Simulation summary

wurtzite InN (P63mc), electrons / HSE06+SOC / thermoelectric power (TEP) at 600 K with doping of 1e+18 per cubic centimetre: -253 μV K⁻¹ / thermoelectric power (TEP) at 600 K with doping of 1e+19 per cubic centimetre: -101 μV K⁻¹
In6MoO12 (R-3, No. 148), positive charge carriers (holes) / HSE06+SOC (remark: The holes are so heavy that they may hop rather than move in bands, which the calculation assumes) / thermoelectric power (TEP) at 600 K with doping of 1e+18 per cubic centimetre: 864 μV K⁻¹ / thermoelectric power (TEP) at 600 K with doping of 1e+19 per cubic centimetre: 666 μV K⁻¹ / thermoelectric power (TEP) at 600 K with doping of 1e+20 per cubic centimetre: 468 μV K⁻¹ / thermoelectric power (TEP) at 600 K with doping of 1e+21 per cubic centimetre: 272 μV K⁻¹
ordered Hf0.25Zr0.75O2 (I-42m, No. 121), positive charge carriers (holes) / r2SCAN+SOC / thermoelectric power (TEP) at 600 K with doping of 1e+18 per cubic centimetre: 858 μV K⁻¹ / thermoelectric power (TEP) at 600 K with doping of 1e+19 per cubic centimetre: 660 μV K⁻¹ / thermoelectric power (TEP) at 600 K with doping of 1e+20 per cubic centimetre: 462 μV K⁻¹ / thermoelectric power (TEP) at 600 K with doping of 1e+21 per cubic centimetre: 267 μV K⁻¹
Ag2GeS3SeSr (P1, No. 1), conduction electrons / r2SCAN+SOC (remark: The undoped crystal's own electrons and holes change the coefficient by 10 μV/K or more up to 10¹⁸ per cm³ at 900 K, and the second set's often at heavier doping and lower temperature too. Those values hang on the gap, and on giving electrons and holes the same relaxation time. r2SCAN usually makes a gap too narrow. HSE06 gives these bands a gap of 1.25 eV) / thermoelectric power (TEP) at 600 K with doping of 1e+18 per cubic centimetre: -455 μV K⁻¹ / thermoelectric power (TEP) at 600 K with doping of 1e+19 per cubic centimetre: -268 μV K⁻¹ / thermoelectric power (TEP) at 600 K with doping of 1e+20 per cubic centimetre: -129 μV K⁻¹ / thermoelectric power (TEP) at 600 K with doping of 1e+21 per cubic centimetre: -65 μV K⁻¹
ZnC4O4·2H2O (C2/c), electrons / r2SCAN+SOC (remark: The electrons are so heavy that they may hop rather than move in bands, which the calculation assumes) / thermoelectric power (TEP) at 600 K with doping of 1e+18 per cubic centimetre: -832 μV K⁻¹ / thermoelectric power (TEP) at 600 K with doping of 1e+19 per cubic centimetre: -634 μV K⁻¹ / thermoelectric power (TEP) at 600 K with doping of 1e+20 per cubic centimetre: -436 μV K⁻¹ / thermoelectric power (TEP) at 600 K with doping of 1e+21 per cubic centimetre: -236 μV K⁻¹
AgAl2CuTe4 (I-4, No. 82), positive charge carriers (holes) / r2SCAN+SOC / thermoelectric power (TEP) at 600 K with doping of 1e+18 per cubic centimetre: 579 μV K⁻¹ / thermoelectric power (TEP) at 600 K with doping of 1e+19 per cubic centimetre: 383 μV K⁻¹ / thermoelectric power (TEP) at 600 K with doping of 1e+20 per cubic centimetre: 204 μV K⁻¹ / thermoelectric power (TEP) at 600 K with doping of 1e+21 per cubic centimetre: 80 μV K⁻¹
β-Cl2Mg, positive charge carriers (holes) / r2SCAN+SOC / thermoelectric power (TEP) at 600 K with doping of 1e+18 per cubic centimetre: 696 μV K⁻¹ / thermoelectric power (TEP) at 600 K with doping of 1e+19 per cubic centimetre: 498 μV K⁻¹ / thermoelectric power (TEP) at 600 K with doping of 1e+20 per cubic centimetre: 302 μV K⁻¹ / thermoelectric power (TEP) at 600 K with doping of 1e+21 per cubic centimetre: 126 μV K⁻¹
Y2Se2S (Cmcm), holes / r2SCAN+SOC (remark: The undoped crystal's own electrons and holes change the coefficient by 10 μV/K or more up to 10¹⁸ per cm³ at 900 K, and the second set's often at heavier doping and lower temperature too. Those values hang on the gap, and on giving electrons and holes the same relaxation time. r2SCAN usually makes a gap too narrow. HSE06 gives these bands a gap of 1.27 eV) / thermoelectric power (TEP) at 600 K with doping of 1e+18 per cubic centimetre: 532 μV K⁻¹ / thermoelectric power (TEP) at 600 K with doping of 1e+19 per cubic centimetre: 336 μV K⁻¹ / thermoelectric power (TEP) at 600 K with doping of 1e+20 per cubic centimetre: 158 μV K⁻¹ / thermoelectric power (TEP) at 600 K with doping of 1e+21 per cubic centimetre: 57 μV K⁻¹